* amorphous HfO<sub>2</sub> surface with OH at an areal density of 6.7 nm⁻², C atom (in C9H17N2Zr; bonded to H, 2 C and Zr; one of 5 alike) of the adsorbed product of the step O-H* + ZrCp(NMe2)3 → O-Zr(C5H5)(NMe2)2* + HNMe2, coverage 0.84 per nm²: r²SCAN ΔSCF on r²SCAN+rVV10 geometries (remark: not checked against measurements; one small patch, and a learned potential made the glass; the product may have lower forms) core-level C 1s binding-energy shift (relative to C bonded to H, 2 C and Zr in gaseous ZrCp(NMe2)3) -0.92 eV, initial-state part of the C 1s shift (relative to C bonded to H, 2 C and Zr in gaseous ZrCp(NMe2)3) -0.09 eV, final-state (screening) part of the C 1s shift (relative to C bonded to H, 2 C and Zr in gaseous ZrCp(NMe2)3) -0.83 eV
* α-cristobalite SiO2(101) with 4.9 OCH3 per nm², C atom (in C2H6Al; bonded to 3 H and Al; one of 2 alike) of reacted AlMe3 (split into C2H6Al (on O) and C2H6 (with CH3 from the slab, with no bond to the surface)), coverage 0.61 per nm²: PBEsol ΔSCF on r²SCAN+rVV10 geometries (remark: not checked against measurements; other products may be lower) core-level C 1s binding-energy shift (relative to C bonded to 3 H and Al in gaseous AlMe3) -1.84 eV